Calculated properties

YScN2 (space group P4/mmm) by AM05 (remark: doubtful: it includes the strain energy of another functional's geometry) → mixing energy relative to ScN and YN in the Fm-3m structure 91.54 meV per atom